Calculated properties

According to ωB97M-V/SMD//B3LYP-D4 with no outer waters, [La(C6H4O2)2(H2O)5]− in water (distorted capped square antiprismatic, singlet, ligand bound by 4 phenolic O; ligand, in any protonation state: catecholate) has an IAO charge on La of 1.59 e, a mean intrinsic atomic orbital charge per catecholate ligand of -1.40 e, a mean IAO charge of the aqua ligands of 0.04 e and a partial charge on the most positive H atom from intrinsic atomic orbital analysis of 0.417 e.
At the ωB97M-V/SMD//B3LYP-D4 with no outer waters level, [La(C3H2O4)2(H2O)7]− in water (tricapped trigonal prismatic, singlet, ligand bound by 2 carboxyl O; ligand, in any protonation state: malonate) shows an IAO charge on La of 1.64 e, a mean intrinsic atomic orbital charge per malonate ligand of -1.53 e, a mean IAO charge of the aqua ligands of 0.06 e and a partial charge on the most positive H atom from intrinsic atomic orbital analysis of 0.420 e.